Computed values

## amorphous oxide with a metal composition of In:Ga:Zn = 1:1:2, Zn atom (with a share of the trapped electrons; neighbours O at 1.94 and 2.01 Å; nearest metal Zn at 2.50 Å; 3.21 Å from the defect) at an O vacancy holding one H (charge -1; as H on metal; the missing O was bonded to 1 Ga and 2 Zn; nearest metals Ga at 1.8 Å, Zn at 2.0 Å, Zn at 2.6 Å, Zn at 3.2 Å and Zn at 3.7 Å)
LAK ΔSCF on r2SCAN geometries results
remark: not checked against measurements; a learned potential made the glass; it may ionize in a larger cell; metals trap two of the electrons, and in HSE06 such forms are almost never as stable as charge +1; includes a lasting rearrangement of the glass; without the cell's charged background, about 0.2 eV higher per unit of positive charge
Zn 2p core-level shift (CLS) from the mean Zn binding energy in the pristine film: -0.07 eV

## amorphous SiO2 on amorphous InGaZnO4, Zn atom (bonded to 4 O at 1.90 to 2.05 Å; 2.4 Å from the defect's centre; 3.8 Å into the amorphous InGaZnO4 from the interface) at interstitial H (charge +1; 6.0 Å into the amorphous InGaZnO4 from the interface) in a stack
HSE06 ΔSCF results
remark: atoms' shifts narrowly missed their lab check; one small model of the interface
Zn 2p CLS vs. mean BE inside defect-free a-InGaZnO$_{4}$: 0.42 eV

## amorphous In-Ga-Zn oxide (In:Ga:Zn = 2:1:2), Zn atom (with a share of the trapped electrons; neighbours O at 2.01 and 2.02 Å; nearest metal In at 2.87 Å; 1.52 Å from the defect) at an O vacancy (charge 0; the missing O was bonded to 2 In, 1 Ga and 1 Zn; nearest metals Zn at 1.5 Å, In at 1.9 Å, Ga at 2.5 Å, In at 2.6 Å and Zn at 3.1 Å)
LAK ΔSCF on r2SCAN geometries results
remark: not checked against measurements; a learned potential made the glass
Zn 2p core-level shift (CLS) from the mean Zn binding energy in the pristine film: 0.31 eV

## amorphous InGaZnO$_{4}$ quenched at 3 K/ps, Zn atom (with a share of the trapped electrons; neighbours O at 1.98, 2.01 and 2.08 Å; nearest metal Ga at 2.50 Å; 1.42 Å from the defect) at an O vacancy holding one H (charge -1; as H on metal; the missing O was bonded to 2 Ga and 1 Zn; nearest metals Zn at 1.4 Å, Ga at 1.4 Å, Ga at 2.0 Å, Zn at 3.4 Å and Zn at 3.7 Å)
LAK ΔSCF on r2SCAN geometries results
remark: not checked against measurements; a learned potential made the glass; it may ionize in a larger cell; metals trap two of the electrons, and in HSE06 such forms are almost never as stable as charge +1; without the cell's charged background, about 0.2 eV higher per unit of positive charge
Zn 2p core-level shift (CLS) from the mean Zn binding energy in the pristine film: -0.38 eV

## amorphous In-Ga-Zn oxide (In:Ga:Zn = 3:1:2), Zn atom (neighbours O at 1.94, 1.98, 1.99 and 2.14 Å; nearest metal Zn at 2.78 Å; 3.58 Å from the defect) at an O vacancy (charge +2; the missing O was bonded to 1 In, 1 Ga and 2 Zn; nearest metals Ga at 1.9 Å, In at 2.4 Å, Zn at 2.4 Å, Zn at 2.9 Å and Zn at 3.0 Å)
r2SCAN ΔSCF results
remark: not checked against measurements; a learned potential made the glass; includes a lasting rearrangement of the glass; without the cell's charged background, about 0.2 eV higher per unit of positive charge
Zn 2p core-level shift (CLS) from the mean Zn binding energy in the pristine film: 0.45 eV

## amorphous oxide with a metal composition of In:Ga:Zn = 1:1:4, Zn atom (with a share of the trapped electrons; neighbours O at 1.98, 2.01 and 2.09 Å; nearest metal Zn at 2.57 Å; 4.43 Å from the defect) at interstitial H (charge -1; as a hydroxyl; nearest metals Zn at 2.5 Å, Zn at 2.5 Å, Zn at 2.5 Å, Zn at 2.6 Å and Zn at 3.1 Å)
r2SCAN ΔSCF results
remark: not checked against measurements; a learned potential made the glass; metals trap two of the electrons, and in HSE06 such forms are almost never as stable as charge +1; without the cell's charged background, about 0.2 eV higher per unit of positive charge
Zn 2p core-level shift (CLS) from the mean Zn binding energy in the pristine film: 0.06 eV

## a-InZnO (In:Zn = 1:3), nearest metal to an H on metal at interstitial H (charge -1)
r2SCAN ΔSCF results
remark: not checked against measurements; a learned potential made the glass; without the cell's charged background, about 0.2 eV higher per unit of positive charge; some sites include a lasting rearrangement of the glass; most sites probably have a lower form
Zn 2p ⟨ΔE$_{b}$⟩ over 15 Zn sites (zero at the mean Zn binding energy of the film without defects): 0.11 eV
lowest Zn 2p binding energy shift among 15 Zn sites with respect to the Zn average in the defect-free film: -0.25 eV
highest Zn 2p core-level shift among 15 Zn sites, relative to the mean Zn 2p binding energy of the defect-free film: 0.35 eV
Zn 2p core-level shift (CLS) from the mean Zn 2p binding energy of the defect-free film, averaged over the 10 sites with 3 O and 1 H nearest neighbours: 0.20 eV
Zn 2p core-level shift (CLS) from the mean Zn 2p binding energy of the defect-free film, averaged over the 4 sites with 4 O and 1 H nearest neighbours: -0.04 eV

## amorphous In-Ga-Zn oxide (In:Ga:Zn = 5:1:3), Zn atom (with a share of the trapped electrons; neighbours O at 1.93, 2.13 and 2.35 Å; nearest metal In at 2.79 Å; 1.62 Å from the defect) at an O vacancy (charge 0; the missing O was bonded to 3 In and 1 Zn; nearest metals Zn at 1.6 Å, In at 2.0 Å, In at 2.2 Å, In at 2.4 Å and In at 3.6 Å)
LAK ΔSCF on r2SCAN geometries results
remark: not checked against measurements; a learned potential made the glass; it may ionize in a larger cell
Zn 2p core-level shift (CLS) from the mean Zn binding energy in the pristine film: 0.14 eV

## bilayer of a-Al$_{2}$O$_{3}$ on top of a-InGaZn$_{4}$O$_{7}$, Zn atom (bonded to 1 H at 1.80 Å and 3 O at 1.90 to 2.15 Å; bonded to the added H; 0.1 Å into the amorphous InGaZn4O7 from the interface) at an O vacancy with added 2 H (charge +2; 0.1 Å into the amorphous Al2O3 from the interface) in a stack
PBEsol ΔSCF on HSE06 geometries results
remark: atoms' shifts narrowly missed their lab check; one small model of the interface; includes a wider rearrangement of the stack; atoms move off their sites
Zn 2p core-level shift relative to the same atom in the defect-free structure: 0.68 eV
initial-state part of the defect-induced Zn 2p BE shift (same atom, with vs. without the defect): 1.03 eV
final-state (screening) contribution to the Zn 2p binding energy shift relative to the same atom in the defect-free structure: -0.35 eV

## a-GaZnO (Ga:Zn = 1:5), Zn atom (neighbours O at 1.96 and 1.96 Å; H at 1.62 and 1.72 Å; nearest metal Zn at 2.75 Å; 1.62 Å from the defect) at an O vacancy holding two H (charge 0; as two H on metals; the missing O was bonded to 4 Zn; nearest metals Zn at 1.7 Å, Zn at 1.8 Å, Zn at 2.8 Å, Zn at 2.9 Å and Zn at 3.7 Å)
r2SCAN ΔSCF results
remark: not checked against measurements; a learned potential made the glass
Zn 2p core-level shift (CLS) from the mean Zn binding energy in the pristine film: 0.60 eV

## amorphous In-Ga-Zn oxide (In:Ga:Zn = 2:1:3), Zn atom (neighbours O at 1.92, 1.99 and 2.00 Å; nearest metal Zn at 2.80 Å; 3.41 Å from the defect) at an O vacancy (charge +2; the missing O was bonded to 2 In, 1 Ga and 1 Zn; nearest metals In at 2.2 Å, Ga at 2.3 Å, In at 2.3 Å, Zn at 2.9 Å and Zn at 3.4 Å)
HSE06 ΔSCF on r2SCAN geometries results
remark: not checked against measurements; a learned potential made the glass; includes a lasting rearrangement of the glass; without the cell's charged background, about 0.2 eV higher per unit of positive charge
Zn 2p core-level shift (CLS) from the mean Zn binding energy in the pristine film: 0.75 eV

## amorphous oxide with a metal composition of In:Ga:Zn = 2:1:1, Zn atom (neighbours O at 1.86, 1.87 and 1.89 Å; nearest metal Zn at 3.18 Å; 2.5 Å from the defect) at interstitial H (charge +1; as a hydroxyl; nearest metals Zn at 2.5 Å, In at 2.6 Å, In at 2.7 Å, In at 2.9 Å and In at 3.2 Å)
r2SCAN ΔSCF results
remark: not checked against measurements; a learned potential made the glass; without the cell's charged background, about 0.2 eV higher per unit of positive charge
Zn 2p core-level shift (CLS) from the mean Zn binding energy in the pristine film: 0.09 eV

## a-GaZnO (Ga:Zn = 1:1), Zn atom (neighbours O at 1.97, 2.00, 2.04, 2.11 and 2.24 Å; nearest metal Ga at 2.86 Å), no defects, quench #2
r2SCAN ΔSCF results
remark: not checked against measurements; a learned potential made the glass
Zn 2p core-level shift (CLS) from the mean Zn binding energy in the pristine film: -0.53 eV

## bixbyite In$_{2}$O$_{3}$ in Ia$\bar{3}$, #206, nearest-neighbor H$_{\mathrm{i}}$–Zn$_{\mathrm{In}}$ pair, charge 0, on the In site with 6 O at 2.13 to 2.23 Å, atom: Zn with 6 O at 2.06 to 2.38 Å, part of the defect
HSE06 ΔSCF on r2SCAN geometries results
remark: such values missed their lab check, which had only other elements
Zn 2p core-level shift with respect to Zn_In in the -1 charge state: 0.75 eV

## amorphous In-Zn oxide (In:Zn = 1:5), Zn atom (with a share of the trapped electrons; neighbours O at 1.97, 1.99 and 2.00 Å; nearest metal Zn at 2.61 Å; 2.11 Å from the defect) at an O vacancy (charge 0; the missing O was bonded to 4 Zn; nearest metals Zn at 1.4 Å, Zn at 1.7 Å, Zn at 2.1 Å, Zn at 2.5 Å and Zn at 3.6 Å)
r2SCAN ΔSCF results
remark: not checked against measurements; a learned potential made the glass
Zn 2p core-level shift (CLS) from the mean Zn binding energy in the pristine film: 0.25 eV

## amorphous HfO2 on amorphous InGaZnO4, Zn atom (bonded to 4 O at 1.96 to 2.04 Å; 1.9 Å from the defect's centre; 1.2 Å into the amorphous HfO2 from the interface) at an O vacancy with added 2 F (charge +2; 0.9 Å into the amorphous HfO2 from the interface) in a stack
HSE06 ΔSCF results
remark: atoms' shifts narrowly missed their lab check; one small model of the interface; includes a wider rearrangement of the stack; atoms move off their sites
Zn 2p core-level shift relative to the same atom in the defect-free structure: 0.59 eV